Computed values

Task: estimate the r2SCAN result for Be on Ga's site next to a vacancy of N in wurtzite GaN in P63mc (net spin 1 μB at charge +1 and 0 μB at charge 0) (remark: one charge is never the lowest (negative U); such values missed their lab check).
Answer: effective vibrational quantum ħΩ at charge +1 along the generalized coordinate Q between charge states +1 and 0 21 meV, energy released on relaxing charge state 0 from the equilibrium geometry of charge state +1 to its own 0.91 eV, Huang–Rhys factor in charge state 0, starting from the geometry of charge state +1 33, effective vibrational quantum ħΩ at charge 0 along the generalized coordinate Q between charge states +1 and 0 24 meV and FWHM at 0 K of the luminescence from electron capture by a centre of charge +1 0.41 eV

Q: What does HSE06 give for a N interstitial defect (N_i) in cubic In2O3 (net spin moment: 1 μB for charge +4, 0 μB for charge +3, metastable defect configuration for charge +3) (remark: the same atoms are lower as another defect; such values missed their lab check)?
A: The effective vibrational quantum ħΩ at charge +4 along the generalized coordinate Q between charge states +4 and +3 is 31 meV, the energy released on relaxing charge state +3 from the equilibrium geometry of charge state +4 to its own is 1.79 eV, the Huang–Rhys factor in charge state +3, starting from the geometry of charge state +4 is 43 and the effective vibrational quantum ħΩ at charge +3 along the generalized coordinate Q between charge states +4 and +3 is 40 meV.

Task: estimate the r2SCAN result for the Ca–vacancy complex (Ca_Hf–Va_O) in monoclinic HfO2 in P2_1/c (O sublattice position coordinated by 3 Hf atoms, mean separation 2.08 Å, total spin magnetization 0 μB (charge state +2), 1 μB (charge state +1), metastable state of the +1 defect) (remark: one charge is never the lowest (negative U); one vibration describes it poorly; such values missed their lab check).
Answer: effective vibrational quantum ħΩ at charge +2 along the generalized coordinate Q between charge states +2 and +1 64 meV, Huang–Rhys factor in charge state +1, starting from the geometry of charge state +2 85 and effective vibrational quantum ħΩ at charge +1 along the generalized coordinate Q between charge states +2 and +1 42 meV

Q: What does r2SCAN give for interstitial O in cubic Y2O3 in Ia-3 (net spin 0 μB at charge +2 and 1 μB at charge +1) (remark: one vibration describes it poorly; one charge would lose its carrier to a band; such values missed their lab check)?
A: The effective vibrational quantum ħΩ at charge +2 along the generalized coordinate Q between charge states +2 and +1 is 49 meV, the Huang–Rhys factor in charge state +1, starting from the geometry of charge state +2 is 85 and the effective vibrational quantum ħΩ at charge +1 along the generalized coordinate Q between charge states +2 and +1 is 43 meV.

Q: What does DD-r²SCAN give for the Te–vacancy complex (Te_As–Va_Ga) in zinc-blende GaAs (N↑ − N↓ equivalent to 2 μB at q = 0 and 1 μB at q = -1) (remark: such values missed their lab check)?
A: The effective vibrational quantum ħΩ at charge 0 along the generalized coordinate Q between charge states 0 and -1 is 10 meV, the energy released on relaxing charge state -1 from the equilibrium geometry of charge state 0 to its own is 0.17 eV, the Huang–Rhys factor in charge state -1, starting from the geometry of charge state 0 is 12, the effective vibrational quantum ħΩ at charge -1 along the generalized coordinate Q between charge states 0 and -1 is 13 meV and the FWHM at 0 K of the luminescence from electron capture by a centre of charge 0 is 0.12 eV.

Q: What does DD-r²SCAN give for Ge-site Ga (Ga_Ge) in rutile GeO2 (N↑ − N↓ equivalent to 1 μB at q = 0 and 0 μB at q = -1) (remark: such values missed their lab check)?
A: The effective vibrational quantum ħΩ at charge 0 along the generalized coordinate Q between charge states 0 and -1 is 39 meV, the energy released on relaxing charge state -1 from the equilibrium geometry of charge state 0 to its own is 1.49 eV, the Huang–Rhys factor in charge state -1, starting from the geometry of charge state 0 is 30, the effective vibrational quantum ħΩ at charge -1 along the generalized coordinate Q between charge states 0 and -1 is 43 meV and the FWHM at 0 K of the luminescence from electron capture by a centre of charge 0 is 0.65 eV.

Task: estimate the HISS result for Ti-site Al (Al_Ti) in rutile TiO2 in P4_2/mnm (N↑ − N↓ equivalent to 1 μB at q = 0 and 0 μB at q = -1) (remark: depends on the cell's size; such values missed their lab check).
Answer: effective vibrational quantum ħΩ at charge 0 along the generalized coordinate Q between charge states 0 and -1 34 meV, energy released on relaxing charge state -1 from the equilibrium geometry of charge state 0 to its own 1.64 eV, Huang–Rhys factor in charge state -1, starting from the geometry of charge state 0 42, effective vibrational quantum ħΩ at charge -1 along the generalized coordinate Q between charge states 0 and -1 35 meV and FWHM at 0 K of the luminescence from electron capture by a centre of charge 0 0.58 eV

Task: estimate the HSE06 result for Hf-site Co (Co_Hf) in zircon-type HfSiO4 (N↑ − N↓ equivalent to 6 μB at q = +1 and 5 μB at q = 0) (remark: the same atoms are lower as another defect; the spin is unsure; such values missed their lab check).
Answer: effective vibrational quantum ħΩ at charge +1 along the generalized coordinate Q between charge states +1 and 0 28 meV, energy released on relaxing charge state 0 from the equilibrium geometry of charge state +1 to its own 1.25 eV, Huang–Rhys factor in charge state 0, starting from the geometry of charge state +1 31, effective vibrational quantum ħΩ at charge 0 along the generalized coordinate Q between charge states +1 and 0 34 meV and FWHM at 0 K of the luminescence from electron capture by a centre of charge +1 0.51 eV

Task: estimate the HSE06 result for the Ga–In complex (Ga_Ge–In_Ge) in Ge-I (N↑ − N↓ equivalent to 1 μB at q = -1 and 0 μB at q = -2) (remark: the pair isn't bound at some charges; such values missed their lab check).
Answer: effective vibrational quantum ħΩ at charge -1 along the generalized coordinate Q between charge states -1 and -2 15 meV, energy released on relaxing charge state -2 from the equilibrium geometry of charge state -1 to its own 0.16 eV, Huang–Rhys factor in charge state -2, starting from the geometry of charge state -1 9.2, effective vibrational quantum ħΩ at charge -2 along the generalized coordinate Q between charge states -1 and -2 18 meV and FWHM at 0 K of the luminescence from electron capture by a centre of charge -1 0.13 eV

Q: What does HSE06 give for O-site Br (Br_O) in β-Ga2O3 in C2/m (3-coordinate O site, mean O–Ga bond length 1.91 Å, spin-only moments 0 μB (charge +3) and 1 μB (charge +2)) (remark: one charge is never the lowest (negative U); such values missed their lab check)?
A: The effective vibrational quantum ħΩ at charge +3 along the generalized coordinate Q between charge states +3 and +2 is 42 meV, the energy released on relaxing charge state +2 from the equilibrium geometry of charge state +3 to its own is 2.65 eV, the Huang–Rhys factor in charge state +2, starting from the geometry of charge state +3 is 110, the effective vibrational quantum ħΩ at charge +2 along the generalized coordinate Q between charge states +3 and +2 is 23 meV and the FWHM at 0 K of the luminescence from electron capture by a centre of charge +3 is 0.67 eV.